When Lu15In4TiN20 [R3m, rhombohedral] is calculated with r²SCAN, the ΔEf is -1.61 eV atom⁻¹.